Calculated properties

Calculations on a surface F atom (bonded to Hf, and to B of the adsorbate; 0.5 Å below the adsorbate-free surface's top heavy atom) beside intact adsorbed BF3 on fluorinated monoclinic HfO2(-111), with 18.3 F per nm² (coverage 0.76 per nm²) with r2SCAN ΔSCF on r2SCAN+rVV10 geometries (remark: its lab check passed, but had no case like this; the surface is metastable, as it has a lower form; a bond of the surface opens) yield a binding energy E_b of the fluorine 1s level with respect to the vacuum level of the surface without adsorbates (calibrated to one measured line) of 693.26 eV.
With PBEsol ΔSCF on r2SCAN+rVV10 geometries, we obtain for an F atom (bonded to C; one of 6 alike) of intact adsorbed hexafluoroacetylacetone (enol) on bare In0.5Ga0.5As(110) surface (at a coverage of 0.69/nm²) (remark: its lab check passed, but had no case like this; the alloy is an ordered stand-in) a binding energy E_b of the fluorine 1s level with respect to the vacuum level of the surface without adsorbates (calibrated to one measured line) of 692.55 eV.
Calculations on an F atom (bonded to C, and to Mg of the surface) of intact adsorbed hexafluoroacetylacetone (enol) on bare MgO(100) surface (at a coverage of 0.71/nm²) with PBEsol ΔSCF on r2SCAN+rVV10 geometries (remark: its lab check passed, but had no case like this; at best metastable, as a reacted form is lower; a bond of the surface opens) yield a binding energy E_b of the fluorine 1s level with respect to the vacuum level of the surface without adsorbates (calibrated to one measured line) of 692.78 eV.
Calculations on an added F atom (bonded to 1 Al at 1.73 Å; 0.3 Å into the amorphous Al2O3 from the interface) at an O vacancy with added H and F (charge +2; 1.5 Å into the amorphous Al2O3 from the interface) in a stack of amorphous Al2O3 on amorphous In3GaZn2O8 with r2SCAN ΔSCF on HSE06 geometries (remark: atoms' shifts narrowly missed their lab check; one small model of the interface; includes a wider rearrangement of the stack) yield a core-level F 1s binding energy (on a scale that puts the mean O 1s line of the amorphous Al2O3 at 531 eV, calibrated to one measured line of each element) of 685.59 eV.
With PBEsol ΔSCF on r2SCAN+rVV10 geometries, we obtain for an F atom (no bond to the surface; accepting 2 H bonds from N) of reacted ClF3 (split into ClF2 (with no bond to the surface) and F (on H)) on (0001) face of AlN with three quarters of its outermost aluminum atoms bound to NH2 and the remainder to NH3 (at a coverage of 1.00/nm²) (remark: its lab check passed, but had no case like this; the slab has an unscreened polarization field; the slab's own field lowers the top's lines by roughly 0.55 eV against the substrate's; other products may be lower) a binding energy E_b of the fluorine 1s level with respect to the vacuum level of the surface without adsorbates (calibrated to one measured line) of 687.04 eV.
Calculations on an F atom (bonded to Al of the surface; one of 2 alike) of reacted XeF2 (split into Xe (with no bond to the surface) and 2 × F (on Al)) on adsorbate-free Al(111) (at a coverage of 0.91/nm²) with PBEsol ΔSCF on r2SCAN+rVV10 geometries (remark: its lab check passed, but had no case like this; other products may be lower) yield a BE(F 1s) relative to the Fermi edge with single-line experimental calibration of 683.91 eV.
Calculations on an F atom (bonded to Ti of the surface; one of 2 alike) of reacted XeF2 (split into Xe (with no bond to the surface) and 2 × F (on Ti)) on OH-terminated anatase TiO2(001) (4.7 terminal OH nm⁻²) (at a coverage of 0.78/nm²) with r2SCAN ΔSCF on r2SCAN+rVV10 geometries (remark: its lab check passed, but had no case like this; the real surface's full reconstruction is left out; other products may be lower) yield a binding energy E_b of the fluorine 1s level with respect to the vacuum level of the surface without adsorbates (calibrated to one measured line) of 689.41 eV.
Calculations on an F atom (bonded to C; one of 6 alike) of intact adsorbed hexafluoroacetylacetone (enol) on amorphous Si2N2O slab with 1.7 NH2/nm², 3.4 OH/nm² and 3.4 NH/nm² on its surface (at a coverage of 0.85/nm²) with r2SCAN ΔSCF on r2SCAN+rVV10 geometries (remark: its lab check passed, but had no case like this; one small patch, and a learned potential made the glass; the surface is metastable, as it has a lower form; at best metastable, as a reacted form is lower) yield a binding energy E_b of the fluorine 1s level with respect to the vacuum level of the surface without adsorbates (calibrated to one measured line) of 693.22 eV.
Calculations on an added F atom (bonded to 1 Si at 1.70 Å; 0.9 Å into the Si from the interface) at a regular Si-Si bond with added F (charge -1; 1.0 Å into the Si from the interface) in a stack of Si4O5N2 on Si(001) with PBEsol ΔSCF on HSE06 geometries (remark: atoms' shifts narrowly missed their lab check; one small model of the interface; atoms move off their sites; a bond of the stack has broken) yield a Si-VBM-referenced F 1s binding energy E_b with single-line calibration to experiment of 683.49 eV.
With HSE06 ΔSCF on r2SCAN+rVV10 geometries, we obtain for an F atom (in F3S; bonded to S, and to Zr of the surface; F-S 1.86 Å, F-surface Zr 2.29 Å) of reacted SF4 (split into F3S (on O and Zr) and F (on Zr)) on bare (-111) surface of monoclinic ZrO2 (at a coverage of 0.75/nm²) (remark: its lab check passed, but had no case like this; other products may be lower) a binding energy E_b of the fluorine 1s level with respect to the vacuum level of the surface without adsorbates (calibrated to one measured line) of 690.45 eV.
Calculations on an F atom (in F2S; bonded to S; F-S 1.62 Å) of reacted SF4 (split into F2S (on Ni) and 2 × F (on Si)) on bare NiSi(010), in the setting Pnma, whose b is the shortest axis (coverage 0.89 per nm²) with r2SCAN ΔSCF on r2SCAN+rVV10 geometries (remark: its lab check passed, but had no case like this; the thin slab distorts; the surface is metastable, as it has a lower form; other products may be lower) yield a BE(F 1s) relative to the Fermi edge with single-line experimental calibration of 685.26 eV.
Calculations on a surface F atom (bonded to Zr of the adsorbate; 0.1 Å above the adsorbate-free surface's top heavy atom) beside reacted ZrCl4 (split into Cl3FZr (with F from the slab, on F) and Cl (on Si)) on Si(111), with one F on each top Si atom (coverage 0.87 per nm²) with r2SCAN ΔSCF on r2SCAN+rVV10 geometries (remark: its lab check passed, but had no case like this; an idealized termination; other products may be lower) yield a binding energy E_b of the fluorine 1s level with respect to the vacuum level of the surface without adsorbates (calibrated to one measured line) of 691.09 eV.